Simulation summary

Task: estimate the r²SCAN+rVV10 result for Sr4GaSn3 in Pmm2.
Answer: bulk modulus 37 GPa

Task: estimate the r2SCAN result for HfNbC2 in R-3m.
Answer: bulk modulus 280 GPa

Task: estimate the r2SCAN result for Fe2Co3Si in P-3m1.
Answer: bulk modulus 213 GPa

Q: What does r2SCAN give for BaGdCl5 in C2/c?
A: The bulk modulus is 42 GPa.

Q: What does r2SCAN give for LiInSiO4 in Pnma?
A: The bulk modulus is 112 GPa.

Q: What does r²SCAN+rVV10 give for BiPd2Te3 in P3m1?
A: The bulk modulus is 63 GPa.

Task: estimate the r²SCAN+rVV10 result for KSrNb2O6 in P4/mmm.
Answer: bulk modulus 199 GPa

Task: estimate the r2SCAN result for Tb7MnI12 in R-3.
Answer: bulk modulus 19 GPa

Task: estimate the r2SCAN result for HfTa3N4 in Pm-3m.
Answer: bulk modulus 334 GPa

Task: estimate the r²SCAN+rVV10 result for orthorhombic CdSnO3.
Answer: bulk modulus 191 GPa
Measurements on CdSnO3 (phase not stated) find a bulk modulus of 185 GPa.

Q: What does r2SCAN give for Zr6N in R-3?
A: The bulk modulus is 113 GPa.

Q: What does PBEsol give for Sr3Hg2 in P4/mbm?
A: The bulk modulus is 26 GPa.

Task: estimate the r²SCAN+rVV10 result for Cu2BeGeTe4 in I-42m.
Answer: bulk modulus 59 GPa

Q: What does r2SCAN give for Er4HgS2 in Cmcm?
A: The bulk modulus is 85 GPa.

Q: What does r2SCAN give for Sc3RuSi3 in Pnma?
A: The bulk modulus is 127 GPa.

Q: What does r2SCAN give for Sr5Bi3O in I4/mcm?
A: The bulk modulus is 33 GPa.

Task: estimate the r²SCAN+U result for CuTaO3 in C2/m.
Answer: bulk modulus 63 GPa

Task: estimate the r2SCAN result for ZnBe3Se4 in I-42m.
Answer: bulk modulus 76 GPa

Q: What does r²SCAN+rVV10 give for B2 ScAl in Pm-3m?
A: The bulk modulus is 83 GPa.

Q: What does r2SCAN give for Ag2CdSiSe3S in Pc?
A: The bulk modulus is 53 GPa.

Q: What does PBEsol give for MgAg6Sn in P4/mmm?
A: The bulk modulus is 100 GPa.

Task: estimate the r2SCAN result for BaErCd4 in P6/mmm.
Answer: bulk modulus 43 GPa

Task: estimate the r2SCAN result for HfTiSb in Pnma.
Answer: bulk modulus 124 GPa

Task: estimate the r²SCAN+rVV10 result for K3In4Bi4 in Immm.
Answer: bulk modulus 30 GPa